DFT results

Compound & Space group & Functional & Remark & Energy of formation [eV per atom] \\
\hline
HfZrS$_2$Se$_2$ & P1 & N12 & doubtful: it includes the strain energy of another functional's geometry & -1.35 \\
ZrCoNiCu & Pmmm & SevenNet-0 (machine-learned potential) & - & -0.17 \\
ordered Ta$_{0.5}$Nb$_{0.5}$W$_3$ & Cmmm & DFT-r2SCAN & - & -0.08 \\
yttrium tungsten nitride (YWN$_3$) & C2/m & DFT-PBEsol & - & -1.07 \\
titanium tin tantalum selenide (TiSnTaSe$_6$) & P3m1 & DFT-HSE06 & doubtful: it includes the strain energy of another functional's geometry & -0.82 \\
strontium gold copper phosphide (Sr$_2$AuCuP$_2$) & P$\bar{6}$m2 & DFT-r2SCAN & - & -0.99 \\
PdCuGa$_2$ intermetallic & P4/mmm & r²SCAN+SOC & - & -0.29 \\
C$_3$H$_5$AuClN & P2$_1$/m & DFT (LDA) & doubtful: it includes the strain energy of another functional's geometry & -0.10 \\
Co$_3$PtAl$_4$ intermetallic & Pmmm & SevenNet-0 (machine-learned potential) & doubtful: it relaxed to a cell whose proportions differ from the given one's by over 8% & -0.72 \\
vanadium telluride (VTe$_5$) & Cmcm & DFT-HSE06 & doubtful: it includes the strain energy of another functional's geometry & -0.28 \\
LuFeSi & Cmcm & DFT-r2SCAN & doubtful: it relaxed to a cell whose proportions differ from the given one's by over 8% & -0.50 \\
V2Au3Zn & P4/mmm & DFT-PBEsol & not the ground state; doubtful & -0.05 \\
magnesium cobalt zinc oxide (MgCoZn$_4$O$_6$) & P3 & DFT (LDA) & doubtful: it includes the strain energy of another functional's geometry & -1.77 \\
scandium silver selenide (ScAgSe$_2$) & P2$_1$2$_1$2$_1$ & DFT-HSE06 & - & -1.28 \\
Sc4InGaN2 & P-6m2 & DFT-PBEsol & - & -1.30 \\
SnGe2SiO8 & Cmmm & DFT-PBEsol & - & -1.94 \\